Crystal & Symmetry & Functional & Calculated band gap [eV] \\
\hline
AgCuPbSiTe$_{4}$ & No. 82 & HSE & 0.9 \\